{"compound": "β-Si3N4(0001) with 6.0 NH2 and 6.0 NH per nm²", "system": "reaction N-SiH2(NHtBu)* + N → N-SiH(NHtBu)* + NH (hydrogen abstraction by a radical; following N-H* + SiH2(NHtBu)2 → N-SiH2(NHtBu)* + tBuNH2; the grafted Si is bonded to one NH of the surface), 1.50 nm² cell", "method": "HSE06-D3(BJ)//r2SCAN+rVV10", "remark": "not checked against measurements; no other adsorption site was searched", "adsorption energy before reaction (negative if bound) [eV]": -0.12}